Q: What does r2SCAN+rVV10 give for InSeF in C2/m, no. 12?
A: The theoretical energy band gap is 1.6 eV.

Q: What does DFT-r2SCAN give for the (100) surface of Sc5SbTe4 in I4/m (9.2 Å film)?
A: The theoretical energy band gap is 0.0 eV.

Task: estimate the DFT-HSE06 result for a (10-10)-oriented surface of CaLa2Ag6 in P6/mmm, no. 191 (thickness t = 21.4 Å).
Answer: theoretical energy band gap 0.0 eV

Task: estimate the DFT-HSE06 result for Pt6Ag2Zn in Fmmm, no. 69.
Answer: theoretical energy band gap 0.0 eV

Task: estimate the DFT-HSE06 result for the (010) surface of InAlTe3 in P21/c (4.1 Å film).
Answer: theoretical energy band gap 2.4 eV

Q: What does DFT-PBEsol give for TiNb4 in C2/m, no. 12?
A: The theoretical energy band gap is 0.0 eV.

Task: estimate the r2SCAN+D3(BJ)-ATM result for the (010) surface of Rh6CuAl5 in Cmmm (6.3 Å film).
Answer: theoretical energy band gap 0.0 eV

Task: estimate the HSE12s result for a (010)-oriented surface of LaCo2Zn5 in Immm, no. 71 (thickness t = 3.6 Å).
Answer: theoretical energy band gap 0.0 eV